Calculated properties

Q: What does r2SCAN+rVV10 give for a surface Si atom (bonded to H and 2 Si, and to O of the adsorbate; 0.1 Å above the adsorbate-free surface's top heavy atom) beside reacted CF3COOH (inserted into a surface Si-Si bond) on H-terminated Si(100)-(2×1) (one H per dimer atom) (surface coverage 0.85 nm⁻²) (remark: other products may be lower)?
A: The r(Si-H) is 1.49 angstrom, the smallest bond length d(Si–Si) is 2.33 angstrom, the longest Si–Si bond is 2.37 angstrom and the length of the Si-O bond to the adsorbed species is 1.67 angstrom.